Computed values

Q: What does HSE06 on r2SCAN geometries give for an O atom (bonded to 2 In and 1 Ga; 2.74 Å from the defect) at an O vacancy (charge 0; the missing O was bonded to 2 In and 1 Ga; nearest metals In at 1.7 Å, In at 1.8 Å, Ga at 2.2 Å, Ga at 2.9 Å and In at 3.4 Å) in a-InGaZnO4 (low density, 5.24 g/cc) (remark: such values missed their lab check; a learned potential made the glass)?
A: The quadrupole coupling C_Q of ¹⁷O is 3.93 MHz.